## InNHF (P21), (100) surface
HSE06, as a correction to r²SCAN+rVV10 results
ionisation energy by HSE06 at the most stable face: 7.53 eV
electron affinity by HSE06: 4.77 eV

## HfTa3(3 1 0) surface (Fm-3m, #225)
r²SCAN+rVV10 results
work function: 3.82 eV

## Sc2TeS2(1 0 0) surface (Fdd2, #43)
r2SCAN meta-GGA results
surface energy: 0.35 J/m²

## B3ON2F (Cc, #9)
r²SCAN+rVV10 results
bulk modulus: 50 GPa

## ordered inverse spinel Mg2VO4 (P4122, #91)
r2SCAN meta-GGA results
shear modulus: 76 GPa
Young's modulus: 196 GPa

## Ca2GaAlO5(1 1 0) surface (Ima2, #46)
r2SCAN meta-GGA results
remark: may be polar
surface energy: 1.98 J/m²

## Hf3C2S2 (R-3m)
r2SCAN meta-GGA results
net moment: 0.00 μB per atom

## Mo5InB5(0 0 1) surface (I-4m2, #119)
learned potential, on a structure that it relaxed and DFT didn't results
adsorption energy of O by a learned potential, on a structure that it relaxed and DFT didn't: 0.86 eV

## Tl2Sr2TiNb2O10 (Fmm2, #42)
r2SCAN meta-GGA results
density: 6.67 g/cm³
cohesive energy: 5.96 eV/atom

## CaGe(BO3)2 (R-3, #148)
HSE06 hybrid DFT results
calculated band gap: 6.73 eV

## PbTi(PO4)2 (C2/c, #15)
HSE06 hybrid DFT results
calculated least direct gap: 4.25 eV
calculated band gap with spin-orbit coupling: 4.22 eV

## Cs2KCa2F7 (I4/mmm, #139)
HSE06 hybrid DFT results
calculated band gap: 8.37 eV

## NaLaTi2O6 (sodium lanthanum titanate) (Pmc21, #26)
r2SCAN meta-GGA results
electronic permittivity by r2SCAN: 5.57

## TaB (tantalum monoboride) (Pnma, #62), (1 1 1) surface plane
r2SCAN meta-GGA results
surface energy: 3.50 J/m²

## L21 Co2TaAl
r2SCAN meta-GGA results
energy of formation: -0.50 eV per atom

## Cd2Sn2As3P (C2)
r²SCAN+rVV10 results
volume: 27.2 Å³ per atom

## Ca3Sn2As2Se2 (R-3m, #166)
r²SCAN+rVV10 results
mean surface energy of the equilibrium shape: 0.45 J/m²
share of the equilibrium shape on its main form of face: 63 %
flatness of the equilibrium shape: 3.05
elongation of the equilibrium shape: 1
sphericity of the equilibrium shape: 0.73
formation energy of a 5 nm particle: -1.248 eV per atom

## BeTe (beryllium telluride) (P63mc, #186)
r2SCAN meta-GGA results
net moment: 0.00 μB per atom

## CsCuSnO3(0 1 0) surface (C2/c, #15)
HSE06, as a correction to r²SCAN+rVV10 results
ionisation energy by HSE06: 3.48 eV
electron affinity by HSE06 at the most stable face: 1.31 eV

## ZrCo2Si2 (P4/nmm), (112) surface, no spin
r2SCAN meta-GGA results
surface energy: 2.06 J/m²

## CsK2Sc9Te12 (P-31m, #162)
r²SCAN+rVV10 results
bulk modulus: 45 GPa

## CsGa3Te4 (Cmmm, #65)
r²SCAN+rVV10 results
energy of formation: -0.60 eV per atom

## KSCN (Pbcm)
r²SCAN+rVV10 results
energy of formation: -0.54 eV per atom
expt.: formation enthalpy -47 kcal/mol (298 K)

## HgZn3Se4 (P-43m, #215)
r²SCAN+rVV10 results
bulk modulus: 64 GPa